DFT-PBEsol run on In2Al2As3Sb in Amm2, #38 finished: Voigt–Reuss–Hill shear modulus = 29.20 GPa, polycrystalline Young's modulus (Hill) = 75.05 GPa, Poisson's ratio from the Hill-averaged bulk and shear moduli = 0.285, empirically estimated Vickers hardness = 4.409 GPa, polycrystalline longitudinal elastic wave velocity v_l = 4.468 km/s, S-wave velocity of the polycrystalline material = 2.449 km/s
DFT-PBEsol run on ScHfS in P4/nmm, #129 finished: lowest ω_opt(Γ) (< 0 if imaginary) = 77.18 cm-1
PBEsol+D3 run on antiperovskite Sr3SnO, [001] axis strained uniaxially by -0.8% (remark: without LO-TO splitting) finished: highest phonon wavenumber at q = 0 (without LO–TO splitting) = 289 cm-1
DFT-PBEsol run on TaRhP in P-62m, #189 finished: bulk modulus K = 257 GPa
DFT-r2SCAN run on ordered BaS0.5Te0.5 in R3m, #160 finished: a = 4.659 Å, lattice constant c = 24.39 Å, ρ = 4.718 g/cm3, average distance from each atom to its closest neighbor = 3.310 Å
r²SCAN+rVV10 run on HgCN2 in P2_1/c, #14, +3% equibiaxial strain in (010), other strain components zero finished: average distance from each atom to its closest neighbor = 1.434 Å, shortest center-to-vertex distance in the C coordination polyhedron = 1.185 Å, d_max from C to its first coordination shell = 1.288 Å
DFT-r2SCAN run on ordered Ag2Te0.5Se0.5 in P4mm, #99 finished: V/N = 26.3 Å3/atom
GW (G0W0 from r²SCAN) run on InB4N5 in I-4m2 finished: calculated minimum direct energy gap = 2.831 eV